{"compound": "an O vacancy in amorphous In-Ga-Zn oxide (In:Ga:Zn = 1:4:1)", "system": "174-atom sample no. 5", "method": "HSE06 (relaxed in HSE06) + transition-state theory with r2SCAN prefactors", "remark": "a learned potential made the glass; not checked against measurements", "Arrhenius activation energy of the defect diffusivity (q = +2, 100–400 °C) [eV]": 1.44, "log10 of the pre-exponential factor of the diffusion coefficient in cm²/s, q = +2, from 100 to 400 °C": -1.1}